First-principles data

[PBEsol] Hg2SeS (Cm): B0 = 55 GPa
[r²SCAN] Ba4P2Pd (I-42d), Ir_Pd, 1-in-4 replacement (remark: doubtful): total spin magnetic moment of the cell = 0.497 Bohr magnetons, maximum site-projected spin moment = 0.048 Bohr magnetons
[HSE06] Al4GaN5 (Immm): formation energy from the elements = -1.1 eV/atom
[r²SCAN+D3(BJ)] Pt4SSe4Te3 (Pm), freestanding sheet, 2 monolayers: cleaving energy = 0.6 J/m2
[HSE06] Pt2Ta (I4/mmm), (1 1 0) face, film 7.2 angstroms in thickness: density of states N(E) averaged over approximately EF ± 0.2 eV = 0.463 states/eV per atom
[HSE06] CaO6Sn2Sr (Pmn21), F_O (site 4 of 4), 1-in-24 replacement (remark: doubtful: it includes the strain energy of another functional's geometry): substitution energy E_sub = 0.4 eV
[r²SCAN+SOC] Hf3Ni4Ge2Si2 (C2/m), Ga substituting for Si, 1 in 6 (remark: doubtful: it includes the strain energy of another functional's geometry): substitution energy E_sub = 0.8 eV
[HSE06] La2RhSn4 (Amm2), (1 1 0) face, film 8.1 angstroms in thickness (remark: doubtful: it includes the strain energy of another functional's geometry): surface energy per unit area = 1.0 J/m2